1. NaLiRaSnSe4 (space group I-4): DFT-r2SCAN E_form -1.34 eV atom⁻¹
2. rhombohedral Zr2WV3 (space group R-3m): DFT-r2SCAN calculated density 8.466 g cm⁻³, avg. NN distance rNN 2.716 Å, a-axis lattice constant 5.339 Å, unit-cell parameter c 12.38 Å, avg. NN distance at the V site (6 neighbors) 2.638 Å
3. K2InH5 (space group P4/mmm): BLYP directionally averaged hole effective mass (harmonic mean) 0.778 mₑ
4. orthorhombic Ag2GeSe2Te (space group Imm2): DFT-PBEsol Debye temperature from elastic wave velocities 174.7 K
5. TlInZnSiTe4 (space group I222), +1% uniaxial strain along [100]: DFT-r2SCAN (remark: without LO-TO splitting) maximum zone-center phonon frequency (no LO-TO splitting) 345 cm⁻¹
6. orthorhombic Hf3NbTa4Ge4 (space group Amm2): DFT-HSE06 computed bandgap 0.00 eV
7. tetragonal TiAg3 (space group I4/mmm): WC average DOS within approximately ±0.4 eV of the Fermi level 0.881 states/eV per atom, spin polarization near the Fermi level 17.85 %, maximum site-projected spin moment 0.481 Bohr magnetons
8. VFe2Cu (space group I-4m2): DFT-r2SCAN (remark: doubtful) frequency of the lowest Γ-point optical mode (negative values denote imaginary frequencies) 185.7 cm⁻¹